Computed values

Task: estimate the AM05 result for Cs2IrF6 [Fm-3m].
Answer: net spin moment 0.1 μ_B/atom

Task: estimate the HSE03 result for W₃Pt₂Ni [P4/mmm].
Answer: elastic tensor component C33 511.5 GPa, elastic tensor component C44 193.3 GPa, ν (Hill average) 0.283, vL (polycrystal) 5.239 km/s, vt (polycrystal) 2.882 km/s and Debye characteristic temperature from elastic data 392.8 K

Task: estimate the PBEsol result for In3GaAs2Sb2 [Pmm2] (+3% biaxial strain in the (001) plane).
Answer: strain energy per atom 10.58 meV per atom and ⟨σ∥⟩ (tension positive) 1.810 GPa

Q: What does SCAN give for KNiO₆I [P312] ([0001] axis strained uniaxially by +2.4%) (remark: doubtful)?
A: The orientationally averaged effective hole mass (harmonic average) is 4.892 m_e.